Simulation summary

PtCd2 (space group Fm-3m)
functional: GGA-PBEsol
compression modulus: 99 GPa

ScInO3 (space group Cm, #8)
functional: GGA-PBE
effective mass of electrons: 0.38 mₑ

ordered Cd0.5Zn0.5O (space group P3m1, #156), +1% biaxial strain in the (0001) plane
functional: MACE-MPA-0+D3(BJ) (machine-learned potential)
lowest zone-centre optic mode frequency (negative when imaginary): 65.51 cm-1

tungsten(IV) telluride (WTe2), freestanding sheet, +2% biaxial strain in its plane
functional: WC
ionization potential: 4.78 eV

MgCu4O5 (space group I-4, #82)
functional: GGA-PBE
mean density of states in a window of roughly ±0.2 eV centred on EF: 0.927 states/eV per atom

platinum monosilicide (PtSi) (space group Fm-3m, #225)
functional: MACE-MPA-0 (machine-learned potential)
G_VRH: 29.73 GPa
Young's modulus (Voigt–Reuss–Hill average): 82.96 GPa
energy per atom referenced to the Pnma structure: 365.6 meV per atom

antifluorite diberyllium carbide
functional: GGA-PBEsol
unit-cell parameter a: 4.335 Å
theoretical density: 2.449 g/cc
average nearest-neighbor distance ⟨dNN⟩: 1.877 Å
experimental value: a = 4.34 Å (CaF2 type), density = 2.44 g/cm³ (ceramic, true specific gravity)

EuPb3 (space group P4/mmm, #123)
functional: r2SCAN meta-GGA
maximum site-projected spin moment: 6.902 μB